| Formula | Space group | Case | Method | Result |
|---|---|---|---|---|
| ZrTi₂Te₆ | No. 162 | two-dimensional (2D) nanosheet, 2 monolayers | r2SCAN+rVV10 | electronic DOS in a window of about ±0.2 eV centered on the Fermi energy 0.375 states/eV per atom |
| WPt₅(101̄0) | No. 155 | thickness t = 8.3 Å | SG4 | electronic DOS in a window of about ±0.2 eV centered on the Fermi energy 0.863 states/eV per atom |
| Mg2PtPd3 | Cmmm | - | r2SCAN+D3(BJ)-ATM | electronic DOS in a window of about ±0.4 eV centered on the Fermi energy 0.458 states/eV per atom |
| BaAgSbSe3 | P21/m | (010) surface, 8.5 Å film | DFT-PBEsol | IP 4.40 eV |
| K₃Na₃Bi₂ | No. 156 | - | DFT-PBEsol | average volume per atom 36.9 Å³ per atom |
| A15 V₃Al | - | substitutional As on the Al site, 1 out of 8 | PBEsol+DMFT | maximum long-time d-shell magnetic moment in the paramagnetic phase 0.477 Bohr magnetons; max. d-shell μ_inst 1.941 Bohr magnetons |
| Ta₃Si₂ | No. 127 | substitutional Sn on the Si site, 1 out of 12 | DFT-r2SCAN | electronic DOS in a window of about ±0.4 eV centered on the Fermi energy 0.484 states/eV per atom |
| NaCd₂InS₄ | No. 121 | neutral antisite Na on the In sublattice, periodic cell with 32 atoms | HISS | calculated width of the largest electronic gap close to EF 2.196 eV; calculated HOMO-LUMO gap 0.034 eV; net spin magnetic moment per cell 2 Bohr magnetons; largest local magnetic moment (spin contribution) 0.360 Bohr magnetons |